DFT results

Task: estimate the r²SCAN result for 4H-ZnSe (P63mc) (started as P63mc (form 2)).
Answer: energy per atom referenced to form 1 in space group P63mc 1.02 meV atom⁻¹